First-principles data

| Compound | Symmetry | System | Functional | Remark | Result | measured |
|---|---|---|---|---|---|---|
| rhombohedral intermetallic CaAl2 | R-3m | - | HSE06 | - | DOS near EF (about ±0.2 eV) 0.277 states/eV per atom; Fermi velocity averaged over the Fermi surface 9.902 10⁵ m/s | - |
| tetragonal intermetallic Ru3Ir4 | I4/mmm | same cell size and shape as Ni3Ir4 | r²SCAN | - | DOS near EF (about ±0.2 eV) 0.847 states/eV per atom | - |
| hexagonal CS2 | P6_3/mmc | - | r²SCAN+D3(BJ) | - | DOS near EF (about ±0.2 eV) 0.540 states/eV per atom; energy difference ΔE with respect to the Pa-3 phase 1564 meV/atom | - |
| PdNi2 | P-3m1 | +1.5% biaxial strain in the (0001) plane | rSCAN | doubtful: the run may have ended in a false, metastable or unconverged electronic or spin state | DOS near EF (about ±0.2 eV) 0.991 states/eV per atom; Fermi velocity averaged over the Fermi surface 3.103 10⁵ m/s; maximum atom-resolved spin moment 0.001 Bohr magnetons | - |
| orthorhombic intermetallic CuCo2Sn2 | Pmma | +1.6% equibiaxial strain in (100), other strain components zero | optB88-vdW | - | DOS near EF (about ±0.2 eV) 0.700 states/eV per atom; spin polarisation of the electronic states near the Fermi level -18.78 %; maximum atom-resolved spin moment 0.367 Bohr magnetons | - |
| tetragonal intermetallic Fe3TlCd2 | P4/mmm | - | PBEsol | - | DOS near EF (about ±0.2 eV) 0.745 states/eV per atom; spin polarisation of the electronic states near the Fermi level -52.38 %; maximum atom-resolved spin moment 2.652 Bohr magnetons; orbital moment m_orb of the most strongly magnetic element 0.083 Bohr magnetons; GH 37.67 GPa; E_VRH 101.2 GPa | - |
| tetragonal S | I4/mmm | - | HSE06+D3(BJ) | - | DOS near EF (about ±0.2 eV) 0.244 states/eV per atom; Fermi velocity averaged over the Fermi surface 11.53 10⁵ m/s; GH 13.53 GPa; E_VRH 34.66 GPa; elastic stiffness constant C11 121.2 GPa; elastic stiffness constant C12 -0.11 GPa | S (Fddd): Young's modulus = 19.5 GPa; S (amorphous, glassy): shear modulus = 2.1 GPa (273 K) |
| cubic intermetallic Ni2CuSn | Fm-3m | -1% isotropic strain within the (111) plane | PBEsol | - | DOS near EF (about ±0.2 eV) 0.529 states/eV per atom; Fermi velocity averaged over the Fermi surface 6.286 10⁵ m/s; E(ε) − E(0) 2.676 meV/atom; mean in-plane stress σ∥ (positive = tensile) -3.416 GPa | - |
| NbW2Pt2Al4 | C222 | - | r²SCAN | doubtful: the average over energy may be far from the value at the Fermi level itself, and can even change the other way | DOS near EF (about ±0.2 eV) 0.642 states/eV per atom | - |
| tetragonal InAlAsSb | P4/mmm | - | PBEsol+SOC | - | DOS near EF (about ±0.2 eV) 0.509 states/eV per atom; Fermi velocity averaged over the Fermi surface 7.549 10⁵ m/s | - |
| infinite-layer YNiO2 | - | - | r²SCAN+SOC | - | DOS near EF (about ±0.2 eV) 0.137 states/eV per atom; maximum absolute local orbital moment 0.058 Bohr magnetons | - |
| TaWIrPt5 | Amm2 | - | SG4 | - | DOS near EF (about ±0.2 eV) 0.643 states/eV per atom | - |